{"compound": "m-O₂Zr", "system": "hafnium–nitrogen defect pair (Hf_{Zr}–N_{O}), charge +2, spin 1/2, on the O site with 3 Zr at a mean 2.09 Å, about C1 symmetry, nucleus: O with 1 Hf at 2.06 Å and 2 Zr at 2.08 to 2.13 Å, 2.71 Å from the atom with the most spin", "method": "r²SCAN on HSE06 geometries", "remark": "in a test radical the isotropic part was over 25% off the all-electron value", "a_iso(¹⁷O) [MHz]": -10.1, "¹⁷O dipolar hyperfine coupling T (A∥ = a_iso + 2T) [MHz]": -5.06}
{"compound": "H interstitial in low-density amorphous InGaZnO₄ (4.75 g/cm³)", "system": "sample #7, 168 atoms", "method": "HSE06 (relaxed in HSE06) + transition-state theory with r²SCAN prefactors", "remark": "a learned potential made the glass; the activation energy is too high, to judge by measurements", "trap-limited defect diffusivity at 100 °C as log10(D in cm²/s), E_F at the CBM, trapping in charge state -1": -19.6, "trap-limited defect diffusivity at 200 °C as log10(D in cm²/s), E_F at the CBM, trapping in charge state -1": -15.9, "trap-limited defect diffusivity at 300 °C as log10(D in cm²/s), E_F at the CBM, trapping in charge state -1": -13.5, "trap-limited defect diffusivity at 400 °C as log10(D in cm²/s), E_F at the CBM, trapping in charge state -1": -11.8}
{"compound": "hydroxylated α-Al2O3(0001), with 15.3 bridging OH per nm²", "system": "band of the O-H stretch of hydrogen-bonded OH bonded to two Al (one mode per cell) at the reacting site before the step O-H* + O-SiMe2(NMe2)* → (O)2SiMe2* + HNMe2 (earlier: SiMe2(NMe2)2 binds at O-H and loses NMe2 as HNMe2), 1.4 nm² cell", "method": "r²SCAN+rVV10", "average interatomic distance in the bonds that stretch [Å]": 0.990, "longitudinal interatomic force constant (Cartesian IFC) of the bond [eV/Å²]": 34.6, "H···N hydrogen bond distance [Å]": 1.68}
{"compound": "gaseous GeH2Ph", "system": "name: dihydrido(phenyl)germanium", "method": "binary-encounter-Bethe (BEB) theory on Hartree-Fock orbitals with an ωB97M-V threshold", "remark": "this method missed its lab check", "peak electron-impact total ionization cross section (TICS) [Å²]": 16.6}
{"compound": "amorphous oxide with a metal composition of In:Ga:Zn = 4:2:3", "system": "metal atom (of those within 4 Å) whose 1s level changes most at interstitial H (charge +1)", "method": "r²SCAN ΔSCF", "remark": "not checked against measurements; a learned potential made the glass; without the cell's charged background, about 0.2 eV higher per unit of positive charge; some sites aren't minima in HSE06; some sites include a lasting rearrangement of the glass", "site-averaged In 3d CLS (10 In sites, site BE minus mean In BE in the defect-free film) [eV]": 0.15, "minimum In 3d core-level binding-energy shift over 10 In sites (relative to the In mean in the defect-free film) [eV]": -0.42, "XPS binding-energy shift of In 3d from the indium average in the defect-free film (highest value among 10 sites where the probed atom is In) [eV]": 0.39, "In 3d BE shift vs. the defect-free film's In mean (average of the 6 sites with 5 O as bonded neighbors) [eV]": 0.17}
{"compound": "3C-CSi", "system": "silver dopant on a silicon site, total magnetization (μB): 2 for q = +1, 3 for q = 0", "method": "HISS", "remark": "such barriers missed their lab check, and real ones can be far lower", "classical thermal barrier for hole capture from the 1D configuration-coordinate model, starting charge state 0 [eV]": 0.11, "non-radiative hole-capture barrier by Marcus theory, starting from charge state 0 [eV]": 0.09}
{"compound": "diamond (C)", "system": "substitutional chlorine atom, total magnetization (μB): 1 for q = +2, 2 for q = +1", "method": "HSE06", "remark": "the spin is unsure", "configuration-coordinate difference ΔQ between the q = +2 and q = +1 equilibrium geometries [amu^½ Å]": 1.06, "maximum ionic displacement between the +2 and +1 charge states [Å]": 0.17}
{"compound": "amorphous In-Ga-Zn oxide (In:Ga:Zn = 1:2:1)", "system": "O atom (bonded to 2 In and 1 Zn; 3.03 Å from the defect) at an O vacancy (charge +2; the missing O was bonded to 2 In, 1 Ga and 1 Zn; nearest metals In at 2.3 Å, In at 2.5 Å, Ga at 2.5 Å, Zn at 2.5 Å and In at 3.3 Å)", "method": "r²SCAN", "remark": "such values missed their lab check; a learned potential made the glass", "¹⁷O NMR quadrupolar coupling parameter C_Q [MHz]": 5.16, "quadrupolar asymmetry parameter η_Q": 0.45}
{"compound": "SF₆ adsorbate on a fluorinated wurtzite-type ZnO(101̄0) slab, 11.9 F atoms/nm²", "system": "adsorbed as the whole molecule, 0.75 per square nanometre", "method": "RPBE-D3//r²SCAN+rVV10", "remark": "not checked against measurements; the surface is metastable, as it has a lower form", "adsorption energy (negative if bound) [eV]": -0.17}
{"compound": "wurtzite AlN", "space_group": "P63mc", "system": "B on Al's site next to B on Al's site, charge +1, spin 1/2, about C1 symmetry, nucleus: N with 4 Al at 1.87 to 1.90 Å, 2.92 Å from the atom with the most spin", "method": "HSE06", "smallest-magnitude principal value of the ¹⁴N hyperfine tensor [MHz]": 0.41, "intermediate-magnitude principal value of the ¹⁴N hyperfine tensor [MHz]": 0.41, "largest-magnitude principal value of the ¹⁴N hyperfine tensor [MHz]": 5.13, "core-polarization correction to the ¹⁴N Fermi-contact hyperfine coupling [MHz]": -1.39}
{"compound": "Cu at the Σ3 (111)[11̄0] symmetric tilt grain boundary of bcc W", "system": "one segregated atom for every 0.70 nm² of boundary", "method": "r²SCAN", "remark": "this method missed its lab check", "segregation energy at the most stable site, relative to a substitutional site in bulk W (negative = favorable segregation) [eV]": -1.49}
{"compound": "conversion of adsorbed Ru(acac)3 into adsorbed Ru(CH₃C(O)CHC(CH₂)O)(acac)2 plus adsorbed H on Ru(0001) covered beforehand with 5.7 NH per nm²", "system": "1.59 nm² cell, acac: acetylacetonate", "method": "RPBE//rev-vdW-DF2", "remark": "the reactant is unbound in this method, so this means little", "intrinsic activation energy of the surface step, from the adsorbed reactant [eV]": 0.23}
{"compound": "InF3(01-12)", "system": "ligand transfer F* + AlH(CH3)2 → H* + AlF(CH3)2, which hands H to a top In atom (originally bonded to 6 F), 1.17 nm² cell", "method": "r²SCAN+rVV10", "H-In distance of the newly formed bond in the product [Å]": 1.92}
{"compound": "amorphous oxide with a metal composition of In:Ga:Zn = 2:3:1", "system": "O atom (bonded to 1 In and 2 Ga; 3.58 Å from the defect) at interstitial H (charge +1; as a hydroxyl; nearest metals Ga at 2.4 Å, Ga at 2.7 Å, Ga at 2.7 Å, Ga at 3.4 Å and In at 3.5 Å)", "method": "r²SCAN", "remark": "not checked against measurements; a learned potential made the glass; without the cell's charged background, about 0.2 eV higher per unit of positive charge; with the core hole its sign may differ", "initial-state O 1s core-level binding energy shift relative to the O average in the defect-free film [eV]": -0.17, "defect-induced initial-state shift in the O 1s binding energy of the same atom [eV]": 0.06}
{"compound": "(111) face of bare iridium", "system": "ordered monolayer of the phosphonic acid C6H7O3P (R-PO(OH)2 → RPO3* + H2, R = phenyl), surface density 3.93 molecules per nm², 2 in each cell", "method": "BEEF-vdW on rev-vdW-DF2 geometries", "remark": "not checked against measurements", "work function of the bare surface [eV]": 5.73}
{"compound": "a-InGaO (In:Ga = 2:1)", "system": "mean spectrum of 8 random O atoms, melt-quench model no. 3, without defects, 1 eV smearing, energy calibration from the experimental ZnO peak position", "method": "LAK with a full core hole on r²SCAN geometries", "remark": "such values missed their lab check; a learned potential made the glass", "rising-edge energy at 0.25 Mb in the O K-edge absorption spectrum [eV]": 531.46, "intensity-weighted mean energy of the O K-edge absorption (528–548 eV) [eV]": 538.36, "location of the 1st of 2 maxima in the O K-edge absorption cross-section [eV]": 533.3, "position of the 2nd of 2 oxygen K-edge absorption peaks [eV]": 538.8}